{"compound": "MgTiO5PF", "space_group": "P212121, no. 19", "system": "compare: mixture", "method": "DFT (LDA)", "V_LDA [Å^3/atom]": 10.29, "E_f (LDA) [eV atom⁻¹]": -3.095}
{"compound": "Rb3NaPb4O6", "space_group": "R3", "system": "compare: mixture", "method": "DFT (LDA)", "V_LDA [Å^3/atom]": 20.67, "E_f (LDA) [eV atom⁻¹]": -1.406}